PBEsol, with HSE06's band energies run on SnGe2O6 in #136, carriers: electrons finished: electron mobility from full matrix elements, along the best axis = 500 cm²/(V s), electron mobility in the basal plane, where the crystal is tetragonal, trigonal or hexagonal = 350 cm²/(V s), electron mobility along c, where the crystal is tetragonal, trigonal or hexagonal = 500 cm²/(V s), weighted electron mobility, the mobility times the density-of-states mass to the power 3/2 = 51 cm²/(V s), momentum relaxation time of electrons = 59 fs, size of the Seebeck coefficient with 10¹⁸ electrons per cm³, by that model = 270 μV/K
PBEsol, with HSE06's band energies run on CdI2-type GeI2, carriers: electrons finished: electron mobility from full matrix elements, along the best axis = 92 cm²/(V s), electron mobility in the basal plane, where the crystal is tetragonal, trigonal or hexagonal = 92 cm²/(V s), electron mobility along c, where the crystal is tetragonal, trigonal or hexagonal = 36 cm²/(V s), weighted electron mobility, the mobility times the density-of-states mass to the power 3/2 = 19 cm²/(V s), momentum relaxation time of electrons = 13 fs, size of the Seebeck coefficient with 10¹⁸ electrons per cm³, by that model = 370 μV/K
PBEsol, with HSE06's band energies run on Mg2GaSbN4 in #7, carriers: electrons finished: electron mobility from full matrix elements, along the best axis = 870 cm²/(V s), weighted electron mobility, the mobility times the density-of-states mass to the power 3/2 = 90 cm²/(V s), momentum relaxation time of electrons = 110 fs, size of the Seebeck coefficient with 10¹⁸ electrons per cm³, by that model = 270 μV/K, acoustic phonons' share of the electrons' resistance, to the nearest 5% = 30 %, electrons' density-of-states mass on HSE06's bands = 0.23 mₑ
PBEsol, with HSE06's band energies run on ZnTe in F-43m, carriers: both finished: electron mobility from full matrix elements, along the best axis = 1200 cm²/(V s), weighted electron mobility, the mobility times the density-of-states mass to the power 3/2 = 48 cm²/(V s), momentum relaxation time of electrons = 86 fs, size of the Seebeck coefficient with 10¹⁸ electrons per cm³, by that model = 200 μV/K, acoustic phonons' share of the electrons' resistance, to the nearest 5% = 5 %, electrons' density-of-states mass on HSE06's bands = 0.11 mₑ
PBEsol, with HSE06's band energies run on MgCdZn2Te4 in #121, carriers: electrons finished: electron mobility from full matrix elements, along the best axis = 890 cm²/(V s), electron mobility in the basal plane, where the crystal is tetragonal, trigonal or hexagonal = 890 cm²/(V s), electron mobility along c, where the crystal is tetragonal, trigonal or hexagonal = 830 cm²/(V s), weighted electron mobility, the mobility times the density-of-states mass to the power 3/2 = 43 cm²/(V s), momentum relaxation time of electrons = 71 fs, size of the Seebeck coefficient with 10¹⁸ electrons per cm³, by that model = 220 μV/K
PBEsol, with HSE06's band energies run on CsSrBr3 in #62, carriers: electrons finished: electron mobility from full matrix elements, along the best axis = 26 cm²/(V s), weighted electron mobility, the mobility times the density-of-states mass to the power 3/2 = 5 cm²/(V s), momentum relaxation time of electrons = 5 fs, size of the Seebeck coefficient with 10¹⁸ electrons per cm³, by that model = 370 μV/K, acoustic phonons' share of the electrons' resistance, to the nearest 5% = 0.00 %, electrons' density-of-states mass on HSE06's bands = 0.35 mₑ
PBEsol, with HSE06's band energies run on MgZnSe2 in #115, carriers: electrons finished: electron mobility from full matrix elements, along the best axis = 450 cm²/(V s), electron mobility in the basal plane, where the crystal is tetragonal, trigonal or hexagonal = 450 cm²/(V s), electron mobility along c = 440 cm²/(V s), weighted electron mobility, the mobility times the density-of-states mass to the power 3/2 = 32 cm²/(V s), momentum relaxation time of electrons = 46 fs, size of the Seebeck coefficient with 10¹⁸ electrons per cm³, by that model = 230 μV/K
PBEsol, with HSE06's band energies run on ZnBeTe2 in #122, carriers: electrons finished: electron mobility from full matrix elements, along the best axis = 250 cm²/(V s), electron mobility in the basal plane, where the crystal is tetragonal, trigonal or hexagonal = 250 cm²/(V s), electron mobility along c, where the crystal is tetragonal, trigonal or hexagonal = 70 cm²/(V s), weighted electron mobility, the mobility times the density-of-states mass to the power 3/2 = 110 cm²/(V s), momentum relaxation time of electrons = 42 fs, size of the Seebeck coefficient with 10¹⁸ electrons per cm³, by that model = 400 μV/K
PBEsol, with HSE06's band energies run on CdGeP2 chalcopyrite, carriers: electrons finished: electron mobility from full matrix elements, along the best axis = 3800 cm²/(V s), electron mobility in the basal plane, where the crystal is tetragonal, trigonal or hexagonal = 3300 cm²/(V s), electron mobility along c, where the crystal is tetragonal, trigonal or hexagonal = 3800 cm²/(V s), weighted electron mobility, the mobility times the density-of-states mass to the power 3/2 = 130 cm²/(V s), momentum relaxation time of electrons = 240 fs, size of the Seebeck coefficient with 10¹⁸ electrons per cm³, by that model = 180 μV/K
PBEsol, with HSE06's band energies run on PtS2 in #166, carriers: electrons finished: electron mobility from full matrix elements, along the best axis = 160 cm²/(V s), electron mobility in the basal plane = 160 cm²/(V s), electron mobility along c, where the crystal is tetragonal, trigonal or hexagonal = 120 cm²/(V s), weighted electron mobility, the mobility times the density-of-states mass to the power 3/2 = 410 cm²/(V s), momentum relaxation time of electrons = 44 fs, size of the Seebeck coefficient with 10¹⁸ electrons per cm³, by that model = 520 μV/K
PBEsol, with HSE06's band energies run on Mg2ZnO3 in #71, carriers: electrons finished: electron mobility from full matrix elements, along the best axis = 250 cm²/(V s), weighted electron mobility, the mobility times the density-of-states mass to the power 3/2 = 43 cm²/(V s), momentum relaxation time of electrons = 44 fs, size of the Seebeck coefficient with 10¹⁸ electrons per cm³, by that model = 300 μV/K, acoustic phonons' share of the electrons' resistance, to the nearest 5% = 0.00 %, electrons' density-of-states mass on HSE06's bands = 0.32 mₑ